Computed values

DFT (PBEsol) run on ordered Hf0.25Zr0.5Ti0.25O2 (space group P-42m, no. 111), -1.5% uniaxial strain along [001] finished: cell volume per atom = 11 Å^3/atom